Calculated properties

r²SCAN + SOC gives Rb2LiSbS4 (Fddd) a band gap E_g including spin-orbit coupling (r2SCAN) of 2.40 eV.
r²SCAN + SOC gives CuTe2Cl (P21/c) a band gap E_g including spin-orbit coupling (r2SCAN) of 0.61 eV. In experiments on it, the optical gap is 1.2 eV (single crystal, 298 K, spectral reflectance).
r²SCAN + SOC predicts that Al2Se3 (#62) has a band gap E_g including spin-orbit coupling (r2SCAN) of 2.71 eV. Measurements on Al2Se3 (defect wurtzite, P63mc) find a band gap of 3.1 eV (300 K).
r²SCAN + SOC predicts that TlPSeS2 (#71) has a band gap E_g including spin-orbit coupling (r2SCAN) of 1.51 eV.